PBE gives MnCoPd2 in Pmmm (+1% uniaxial strain along [001]) a d_max from Mn to its first coordination shell of 2.771 Å and a mean ε_trans of -0.268 %.